Crystal; Symmetry; Case; Method; Remark; Formation energy [eV/atom]; measured
monoclinic Al2AsBN4; Cm, No. 8; -; PBE+D3; doubtful: it includes the strain energy of another functional's geometry; -0.5; -
W3MoSe6Te2; Pmm2; -; DFT (PBE); doubtful: it includes the strain energy of another functional's geometry; -0.4; -
tetragonal Al4CoRh; P4/mmm, No. 123; -; MACE-MPA-0 (machine-learned potential); -; -0.6; -
clinoenstatite (MgO3Si); -; -; r2SCAN+rVV10; -; -3.1; formation enthalpy -3094.2 kJ/mol for Mg2Si2O6 (clinoenstatite, 298 K)
Cd5Hg3Te8; Pm; Pm order with 46% unlike pairs; r2SCAN meta-GGA; -; -0.4; -
Be2TeS; P-4m2; -; PET-OMAD-S+D3(BJ) (machine-learned potential); -; -0.6; -
trigonal Cd6S5Se; P3m1, No. 156; -; r2SCAN meta-GGA; doubtful: it includes the strain energy of another functional's geometry; -0.8; -
cubic BiLiPb; F-43m, No. 216; -; revPBE; -; -0.2; -
Zn3SeTe2; C222; -; PET-OMat-S (machine-learned potential); -; -0.4; -
tetragonal GaIn2Sb3; I-4m2, No. 119; -; DFT-LDA; -; -0.1; -
monoclinic La3LuO6; Cm, No. 8; -; r2SCAN+rVV10; -; -3.7; -
trigonal Pt2S3Se3Ti; P3m1, No. 156; -; DFT (PBEsol); doubtful: it includes the strain energy of another functional's geometry; -0.6; -